When Mn4Ru2SiGe (space group P-4m2) is calculated with vdW-DF (remark: doubtful: it includes the strain energy of another functional's geometry), the Mn2RuSi–Mn2RuGe mixing energy (F-43m endmembers as reference) is 2.500 meV atom⁻¹.